| Compound | Symmetry | Theory | Remark | Total magnetic moment per atom [μB per atom] |
|---|---|---|---|---|
| YMoC2 | Pnma | r2SCAN | - | 0.0 |
| Cu3Mg2AsO6 | R-3c, rhombohedral | r2SCAN | - | 0.0 |
| orthorhombic La2TiO5 | - | r2SCAN+U+rVV10 | - | 0.0 |
| La12Ni6Pb | Im-3, cubic | r2SCAN | - | 0.0 |
| Ce2ThO6 | Immm, orthorhombic | r2SCAN | - | 0.0 |
| PdAuTe4 | P-3m1 | r2SCAN | - | 0.0 |
| Pr3SbTe2 | C2/m, monoclinic | r2SCAN+rVV10 | 4f moments left out | 0.0 |
| lead diselenide (PbSe2) | P-3m1, trigonal | r2SCAN+rVV10 | - | 0.0 |